Computed values

Calculations on Zr at the Au position in Pd2Au (space group I4/mmm) (1/9 substitution) with r2SCAN meta-GGA yield a lattice constant a of 2.853 Å, a lattice constant c of 11.69 Å, a mean distance from the doped site to its 12 nearest neighbours of 2.812 Å and a change in volume per atom of 0.528 %.

Calculations on ordered In0.25Al0.75P0.75As0.25 (space group Pm) with PET-OMat-S (machine-learned potential) yield a volume of 23 Å³/atom.

Calculations on the (1 1 0) ordered Cd0.5Hg0.5Te surface (space group I-42d) (13.8 Å thick layer) with DFT (PBEsol) yield an electron affinity of 4.3 eV.

With HSE12+SOC, we obtain for the (1 0 0) BaAlSiF surface (space group P4/nmm) (12.6 Å thick layer) an electron affinity of 3.0 eV.

Calculations on the (0 0 1) Cs2TlVSe4 surface (space group I-42m) (11.5 Å thick layer) with optPBE-vdW (remark: doubtful: it includes the strain energy of another functional's geometry) yield a surface energy of 0.3 J/m2.

Calculations on Fe3Ga2 (space group R-3m) with HSE06 hybrid DFT (remark: doubtful: it includes the strain energy of another functional's geometry) yield an energy of formation of 0.0 eV/atom.

With DFT (PBEsol), we obtain for the (100) surface of TiNiGe2 (space group P4/nmm) (3.7 Å film) a surface energy of 1.4 J/m2.

Calculations on the (1 0 0) ordered Cs0.2Rb0.8Br surface (space group Immm) (9.8 Å thick layer) with HSE06 hybrid DFT yield a calculated smallest direct gap of 4.827 eV.

Calculations on Pb at the Y position (site 2 of 2) in Gd3YO6 (space group R-3) (1/4 substitution) with r2SCAN meta-GGA yield a net spin moment of the cell of 85 μB and a largest spin moment on one atom of 6.915 μB.

With DD-r²SCANH, we obtain for Te at the S position (next to 2 Be) in MgBe2S3 (space group Cc) (1/18 substitution) a calculated widest gap near the Fermi level of 4.261 eV and a calculated gap between filled and empty levels of 4.261 eV.

With r2SCAN meta-GGA, we obtain for Bi substituting for Cd (site 1 of 2) in MgCd3Te4 (space group Amm2) (16.7% Bi) a calculated widest gap near the Fermi level of 0.296 eV and a calculated gap between filled and empty levels of 0.000 eV.

Calculations on the (010) surface of CaGa4 (space group C2/m) (9.1 Å film) with DFT (PBEsol) yield a work function of 4.1 eV.

With SOGGA, we obtain for ordered Rb2Al0.5InGa0.5As2O (space group P1) (remark: doubtful: it includes the strain energy of another functional's geometry) an energy of formation of -0.8 eV/atom.

With r2SCAN meta-GGA, we obtain for a neutral Nb vacancy in Li3Ba2NbN4 (space group C2/c) (60-atom cell, from the pure elements) (remark: doubtful: a label or description may not fit the structure that was computed) a defect formation energy of 11.2 eV.

With SevenNet-0+D3(BJ) (machine-learned potential), we obtain for Se at the Te position (site 5 of 7) in Bi2Sb4S2Te7 (space group P3m1) (1/21 substitution) a substitution energy of -0.3 eV.

Calculations on Ge at the Al position (site 2 of 2) in In3GaAl2As6 (space group Pm) (1/4 substitution) with PET-MAD-S 1.6 (machine-learned potential) yield a substitution energy of 1.4 eV.

With DFT (PBEsol), we obtain for Sc4AsSe4 (space group I4/m) an elastic constant C33 of 174.0 GPa, an elastic constant C44 of 34.20 GPa, a Poisson's ratio (Hill average) of 0.224, a longitudinal speed of sound in a polycrystal of 5.144 km/s, a transverse speed of sound in a polycrystal of 3.068 km/s and an elastic Debye temperature of 363.7 K.

With HSE06 hybrid DFT, we obtain for the (11-20) LaTlSeTe surface (space group R3m) (11.2 Å thick layer) an electron affinity of 2.8 eV.

With DFT (PBEsol), we obtain for the (1 1 0) CrMnIrSi surface (space group F-43m) (6.2 Å thick layer) (remark: doubtful) a calculated band gap of 0.0 eV.

Calculations on a neutral C monovacancy in ZrTa2AlC2 (space group P63/mmc) (48-atom simulation cell) with r²SCAN+D3(BJ)-ATM (remark: doubtful: the average over energy may be far from the value at the Fermi level itself, and can even change the other way) yield a density of states within about 0.4 eV of the Fermi level of 0.272 states/eV per atom.

Calculations on As substituting for Al in Ti3AlC (space group Pm-3m) (14.3% As) with DFT-LDA yield a density of states within about 0.4 eV of the Fermi level of 0.787 states/eV per atom.

With DFT (PBEsol), we obtain for LN-type zinc metastannate a shear modulus (Hill average) of 77.94 GPa, a Young's modulus (Hill average) of 205.1 GPa, an elastic constant C11 of 317.0 GPa, an elastic constant C12 of 151.8 GPa, an elastic constant C13 of 124.3 GPa and an elastic constant C33 of 252.7 GPa.

With r2SCAN meta-GGA, we obtain for Hf2ZrNi3Ga3 (space group Amm2) a calculated band gap of 0.0 eV.

Calculations on the (1 1 0) Ti3Cu2 surface (space group I4/mmm) (8.7 Å thick layer) with DFT-LDA yield a density of states within about 0.2 eV of the Fermi level of 1.055 states/eV per atom.

Calculations on KNa2YCl6 (space group R3) with SCAN (remark: doubtful: it includes the strain energy of another functional's geometry) yield an energy of formation of -2.4 eV/atom.

With r2SCAN meta-GGA, we obtain for the (11-20) ordered Ga0.2Al0.8P0.4As0.6 surface (space group R3m) (5.9 Å thick layer) an electron affinity of 5.0 eV.

With HSE06 hybrid DFT, we obtain for a neutral Pt vacancy (site 1 of 4) in Nb2Pt9Au (space group P4/mmm) (24-atom cell, from the pure elements) (remark: doubtful: it includes the strain energy of another functional's geometry) a defect formation energy of 1.4 eV.

With HSE06 hybrid DFT, we obtain for NiPtCu12 (space group P-1) an energy of formation of 0.0 eV/atom.

With HISS, we obtain for the (1 0 0) Ba2ThS6 surface (space group P42/nmc) (5.5 Å thick layer) an electron affinity of 2.0 eV.

Calculations on DyY3Ni2Ge6 (space group P6/mmm) with DFT (PBEsol) yield a net moment of 0.4 μB/atom.

Calculations on the (11-20) Mn3Co3Si2 surface (space group R3m) (9.8 Å thick layer) with PET-OMat-S (machine-learned potential) yield a surface energy of 2.2 J/m2.

Calculations on a neutral Na monovacancy (site 1 of 2) in NaPd3Si2 (space group Imm2) (relative to the pure elements, supercell of 36 atoms) with r2SCAN meta-GGA yield a defect formation energy of 1.7 eV.